Computed values

Formula; Symmetry; Case; Theory; Remark; Result
beta-Ga2O3; C2/m; Zn on Ga's site next to a vacancy of O, in its lowest form at each charge; DFT-r2SCAN; not checked against measurements; "relaxation volume (charge -1, Fermi level at the valence band top) -0.3 Å³; relaxation volume (charge -1, Fermi level at the conduction band bottom) -7.5 Å³; slope of the formation energy with tensile biaxial strain in the (001) plane (charge -1, Fermi level at the valence band top) 49 meV/%; slope of the formation energy with tensile strain under uniaxial stress along [100] (charge -1, Fermi level at the valence band top) -40 meV/%"
RhCl(PF3)2 adsorbed on Rh(211) precovered with 7.9 CH3 per nm²; -; 1.78 nm² cell; rev-vdW-DF2; "this method missed its lab check on clean surfaces; the layer rearranges into a higher form than its reference, and a lower one may exist; a pose with a barely broken bond is lower; an adsorbed state may be short-lived; a bond is so stretched that an adsorbate may be little more than its pieces; it may split as it lands; the search may have missed a lower arrangement of the layer"; change in adsorption energy from the clean surface (positive if weaker) 3.29 eV
rutile-type TiO2 with 1 La and 1 P substituted on the Ti sublattice per 16-formula-unit cell; -; most stable of the configurations tested, unstressed P1 structure, axes as in ideal rutile with a ≤ b; DFT (LDA); "not checked against measurements; the rutile cell is partly reconstructed; the rutile cell can't hold a distortion that may lower it; undoped rutile TiO2 comes out much too soft; includes local shifts around the defects"; "mean polar displacement of Ti along a 0.046 Å; mean polar displacement of Ti along b 0.063 Å; mean polar displacement of Ti along c 0.073 Å"
clean β-Si3N4(0001) surface; -; "C atom (bonded to 3 H and N; C-N 1.48 Å; one of 4 alike) of intact adsorbed ZrCp(NMe2)3, areal coverage of 0.67 per square nanometer"; r²SCAN ΔSCF on r²SCAN+rVV10 geometries; "not checked against measurements; the surface is metastable, as it has a lower form; partly dissociated, with a bond stretched by over 18%"; "core-level C 1s binding-energy shift (relative to C bonded to 3 H and N in gaseous ZrCp(NMe2)3) -0.14 eV; initial-state part of the C 1s shift (relative to C bonded to 3 H and N in gaseous ZrCp(NMe2)3) 0.98 eV; final-state (screening) part of the C 1s shift (relative to C bonded to 3 H and N in gaseous ZrCp(NMe2)3) -1.12 eV"
reaction Ir(C2H4)2(Cp)* + O* → Ir(C2H4)2* + cyclo[CH(O)CHCHCHCH]* on Ir(211); -; -; harmonic transition-state theory on r²SCAN+rVV10//rev-vdW-DF2; "the same calculation in rev-vdW-DF2 missed its lab check on barriers; an adsorbate's ring lies on the surface, and has nearly left its metal; the barrier may be far too high, as the path may not begin at the reactant's lowest pose; only an estimate, as no saddle converged"; "log10 of the forward rate constant in s⁻¹ (200 °C, per site at unit coverages) -13.8; log10 of the forward rate constant in s⁻¹ (300 °C, per site at unit coverages) -8.9; log10 of the forward rate constant in s⁻¹ (400 °C, per site at unit coverages) -5.5"
bixbyite In2O3; Ia-3; Ga on In's site next to a vacancy of In, on the In site with 6 O neighbours at a mean 2.19 Å and the In site with 6 O neighbours at a mean 2.19 Å, net spin 1 μB at charge -2 and 0 μB at charge -3, in a metastable form at charge -3; HISS; "one charge is never the lowest (negative U); the host also self-traps holes; from an extrapolated curve; such barriers missed their lab check, and real ones can be far lower"; classical capture barrier from the configuration-coordinate curves (hole capture at charge -3) 0.32 eV
α-quartz SiO2(0001) with a geminal silanol density of 9.7 nm⁻²; -; "band of the Si-O stretch of O bonded to Hf and Si (mixed with the Hf-O stretch of O bonded to Hf and Si; one mode per cell) at the reacting site after the step O-H* + HfCl4 → O-HfCl3* + HCl, computational cell 1.4 nm² in area"; rev-vdW-DF2; the product may have lower forms; mean length of the stretching bonds 1.621 Å
amorphous InGaZnO4 with 6.9 OH per nm²; -; "band of the bend of NH bonded to C and Si (mixed with the antisymmetric deformation of CH3 bonded to C; the higher in wavenumber of 2 such; one mode per cell) at the reacting site before the step O-SiH2(NHtBu)* + H2O → O-SiH2(OH)* + tBuNH2 (earlier: SiH2(NHtBu)2 binds at O-H and loses NHtBu as tBuNH2), 1.2 nm² cell"; r²SCAN+rVV10; one small patch, and a learned potential made the glass; share of the named motion in the band 52 %
Si; -; Ga_Si-Ni_i, charge 0, spin 1/2, about Cs symmetry, nucleus: Si with 4 Si at 2.34 to 2.46 Å and 1 Ni at 2.36 Å, 2.36 Å from the atom with the most spin, mean of 2 alike; PBEsol on HSE06 geometries; the isotropic part lacks core polarization; "isotropic ²⁹Si hyperfine coupling a 4.82 MHz; axial ²⁹Si hyperfine coupling b (A∥ = a + 2b) 0.85 MHz"
reactant complex of the gas-phase oxidative addition Ir(acac)(cod) + N2H4 → Ir(acac)(NH2)2(cod); -; "singlet; acac: acetylacetonate, cod: 1,5-cyclooctadiene"; ωB97X-D3(BJ); -; "entropy at 298 K and 1 bar relative to the separated reactants -163.1 J/(mol K); total Hirshfeld charge on the first reactant's atoms -0.18 e"
Au; Fm-3m; Cl trapped at a vacancy, Cl next to 12 Au, including the vacancy's formation, Cl taken from HCl with release of H2; PBEsol on rescaled r²SCAN geometries; not checked against measurements; "solution energy (without zero-point energy) 2.07 eV; solution energy (with zero-point energy from r2SCAN) 2.05 eV"
surface decomposition of C2H5* to CH3CH* + H* on the Al termination of Ni2Al3(10-11); -; -; harmonic transition-state theory on optB88-vdW//rev-vdW-DF2; the same calculation in rev-vdW-DF2 missed its lab check on barriers; "log10 of the forward rate constant in s⁻¹ (200 °C) -2.1; log10 of the forward rate constant in s⁻¹ (300 °C) 0.5; log10 of the forward rate constant in s⁻¹ (400 °C) 2.3; log10 of the backward rate constant in s⁻¹ (300 °C, per site at unit coverages) -0.4"
isolated Al adatom on strained Ru(0001) (in-plane ε_xx = ε_yy = −1.5%); -; -; transition-state theory on r²SCAN+rVV10; "not checked against measurements; the program warned about an electronic state; only a scale, as the barrier is under 3 kT"; rate per path of hopping in the easiest direction (400 °C) 2e+11 s⁻¹
HfO2; Pca21; Si on Hf's site next to Ta on Hf's site, charge -1, C1 symmetry; PBEsol at r²SCAN's lattice; -; mean distance from Si to 2 O neighbours (for the defect's Si) 1.794 Å
t-ZrO2 (P42/nmc); -; pinned to the (101) surface mesh of the polar phase at +3% biaxial strain, own lowest-energy film orientation; r²SCAN+rVV10; the tetragonal cell is distorted, and is tetragonal only on average; "mean bond length of Zr 2.144 Å; mean bond length of O 2.148 Å"
amorphous Al2O3 on amorphous InGaZnO4; -; "Zn atom (bonded to 4 O at 1.96 to 2.07 Å; 2.4 Å from the defect's centre; 6.9 Å into the amorphous InGaZnO4 from the interface) at an O vacancy with added F (charge +1; 6.0 Å into the amorphous InGaZnO4 from the interface) in a stack"; PBEsol ΔSCF on HSE06 geometries; "atoms' shifts narrowly missed their lab check; one small model of the interface; includes a wider rearrangement of the stack"; "core-level Zn 2p binding-energy shift (relative to the mean line inside the amorphous InGaZnO4 without the defect) -0.20 eV; initial-state part of the Zn 2p shift (relative to the mean line inside the amorphous InGaZnO4 without the defect) -0.23 eV; final-state (screening) part of the Zn 2p shift (relative to the mean line inside the amorphous InGaZnO4 without the defect) 0.03 eV"
Sb cluster with 4 atoms on Al(111); -; most stable configuration found, no reaction with the surface; r²SCAN+rVV10; this method missed its lab check; "binding energy per atom against isolated adatoms (positive if bound) -0.22 eV; energy to detach one atom as an isolated adatom -0.35 eV; binding energy per atom against free atoms (positive if bound) 3.05 eV; energy to split into adsorbed clusters of 2 and 2 atoms -0.22 eV"
scission of surface-bound Al(C2H5)3 into surface-bound Al(C2H5)2 and C2H5 on the Al/Ru termination of RuAl(110); -; -; RPBE//rev-vdW-DF2; this method puts whole depositions too far uphill; reaction energy (each species adsorbed separately) -0.45 eV
NH3-assisted hydrolysis of the Si–O bond in Si(OH)3–OPO(OH)2 (PSG cluster model) in aqueous solution; -; microsolvated by 3 extra waters, 1 mol/L etchant, associative route, not the most favorable path found; ωB97M-V/SMD//B3LYP-D4; this method missed its lab check; Gibbs energy barrier at 25 °C (largest rise from the reactants or any minimum reached first) 52.3 kJ/mol
P on C's site with added H near the interface of SiO2 on the polar faces of 4H-SiC; -; 3.8 Å into the 4H-SiC from interface 1, the Si face, (0001), of 4H-SiC against SiO2; TASK; "one site in one model; a metastable level in HSE06; the passivant doesn't stay bonded at the defect; the same calculation in HSE06 missed its lab check"; "transition level above valence band of 4H-SiC (+2/+1) 1.72 eV; transition level above valence band of 4H-SiC (+1/0) 0.40 eV"
B1 MgO in which 1 Mg atoms are replaced by Al and 1 O atoms by N, in 16 formula units; -; lowest-energy configuration found, zero stress, space group I4mm, pseudocubic axes with a ≤ b ≤ c; DFT-PBEsol; the same calculation in r2SCAN+rVV10 missed its lab check; "soft-mode frequency along a 215 cm-1; soft-mode frequency along b 275 cm-1; soft-mode frequency along c 275 cm-1; soft-mode share of the ionic permittivity along a 0.19; soft-mode share of the ionic permittivity along b 0.12; soft-mode share of the ionic permittivity along c 0.12"
Mn substituting for Si at the Σ5 (210)[001] symmetric tilt grain boundary in fluorite NiSi2; -; Si substitutional site, 2.3 Å off the boundary plane, 1 solute/1.30 nm²; DFT-r2SCAN; not checked against measurements; segregation energy from a substitutional site in bulk NiSi2 (negative if bound) -0.01 eV
MnCl2 surface with (10-14) orientation; -; reaction Mn* + 2 Cl* + 2 HNMe2(g) → Mn vacancy + Mn(NMe2)2(g) + 2 HCl(g) at a top Mn atom (originally bonded to 5 Cl), periodic surface cell, 1.58 nm² in area; HSE06-D3(BJ)//r²SCAN+rVV10; r2SCAN+rVV10 missed its lab check on which materials etch; overall reaction energy per atom removed 5.86 eV
amorphous In-Ga-O with In:Ga = 1:2; -; "O atom (bonded to 3 In; 3.24 Å from the defect) at an O vacancy (charge +2; the missing O was bonded to 1 In and 2 Ga; nearest metals Ga at 2.4 Å, In at 2.5 Å, Ga at 2.5 Å, In at 3.1 Å and Ga at 3.6 Å)"; DFT-r2SCAN; "such values missed their lab check; a learned potential made the glass; includes a lasting rearrangement of the glass"; "quadrupole coupling C_Q of ¹⁷O 3.29 MHz; field-gradient asymmetry η 0.88"